Computed values

HSE06 run on Si vacancy with added 2 H near the interface of SiO2 on the polar faces of 4H-SiC, interface 1 (SiO2 on the silicon face, (0001), of 4H-SiC), 0.7 Å into the 4H-SiC (remark: one site in one model; shallow levels aren't counted; the passivant doesn't stay bonded at the defect; the defect moves or rebonds away from this site; includes a wider rearrangement of the stack; its depth differs with its charge; a broken-symmetry spin state) finished: stable charge with the Fermi level at the VBM of 4H-SiC = 4 e, stable charge with the Fermi level at the CBM of 4H-SiC = -2 e